{"compound": "2×1 Si₀.₅Ge₀.₅(001) with an adlayer of hydrogen everywhere but the reacting site", "system": "band of the antisymmetric Si-H stretch of SiH3 bonded to Si (4 modes per cell) at the reacting site after the step Si2H6(g) → SiH3* + SiH3* (at the two atoms of one dimer (bare Si and bare Si)), lateral cell size 2.5 nm²", "method": "GGA-PBEsol", "remark": "not checked against measurements; the product may have lower forms; rough, from few k-points", "IR intensity per cell summed over both in-plane directions [km/mol]": 340}
{"compound": "gas-phase reaction InCl3(OH2) → InCl3 + H2O", "method": "PBE0-D3(BJ)", "remark": "this method missed its lab check", "bond dissociation enthalpy (BDE) at 298 K [kJ/mol]": 75.3, "reaction entropy ΔS_r (298 K, 1 bar) [J/(mol K)]": 121}
{"compound": "an adlayer of C6H6 on Mo(110)", "system": "1.75 nm² cell", "method": "r²SCAN+rVV10//rev-vdW-DF2", "remark": "not checked against measurements", "integral adsorption energy per adsorbate at 0.6 nm⁻² (negative if bound) [eV]": -2.87, "integral adsorption energy per adsorbate at 1.1 nm⁻² (negative if bound) [eV]": -2.83, "integral adsorption energy per adsorbate at 1.7 nm⁻² (negative if bound) [eV]": -2.77, "integral adsorption energy per adsorbate at 2.3 nm⁻² (negative if bound) [eV]": -2.71, "integral adsorption energy per adsorbate at 2.9 nm⁻² (negative if bound) [eV]": -2.19}
{"compound": "gas-phase dissociative electron attachment e⁻ + Mg(EtCp)2 → Mg(EtCp)⁻ + EtCp", "method": "B2GP-PLYP-D3(BJ)//ωB97X-D3(BJ)", "remark": "not checked against measurements", "thermodynamic threshold energy at 0 K [eV]": 2.47}